Task: estimate the r²SCAN result for Ac2Ge3O9 (I23).
Answer: largest coupling of a longitudinal thickness vibration 2.8 %, largest longitudinal piezoelectric strain coefficient 6.3 pC/N, largest longitudinal piezoelectric stress coefficient 0.86 C/m², largest transverse coefficient e31,f of a clamped film 0.85 C/m², largest longitudinal piezoelectric voltage coefficient 48.4 mV m/N and largest harvesting figure e31,f²/ε 5.8 GPa

Q: What does HSE give for Cs2TeO3 (P-3m1)?
A: The theoretical band gap is 4.68 eV.

Task: estimate the r²SCAN result for LiMgPtGe (F-43m).
Answer: ratio of the second-greatest to the greatest of the three principal plasma energies 1

Task: estimate the r²SCAN+rVV10 result for Li2ZnI4 (Pmn2_1).
Answer: lowest optical vibration at Γ 29 cm⁻¹ and highest vibration at Γ, with the longitudinal shift 330 cm⁻¹

Q: What does PBEsol, at 300 K with vibrations give for BaOs4Sb12 (Im-3)?
A: The volume at 300 K with vibrations by PBEsol is 24.15 Å³ per atom.

Q: What does r²SCAN, for the best-conducting or the mean polarisation give for Mg3NiPt2Sn3 (P3m1) (remark: above a zero of ε1 at 2.91 eV that is too damped to count)?
A: The energy of the lowest plasmon for the best-conducting or the mean polarisation is 14.91 eV.

Task: estimate the r²SCAN+rVV10 result for Ag2CdTeI2 (Imm2).
Answer: hole mass in the heaviest direction 2.13 mₑ, holes' distance to the next band at their edge 0.06 eV, electrons' least distance to the next band, among the states near their edge 2.04 eV, holes' least distance to the next band, among the states near their edge 0.00 eV, distance from the electrons' edge to the other spin's 0.00 eV and distance from the holes' edge to the other spin's 0.00 eV

Q: What does HSE give for Zn2MoO4F2 (C2)?
A: The theoretical least direct gap is 4.28 eV.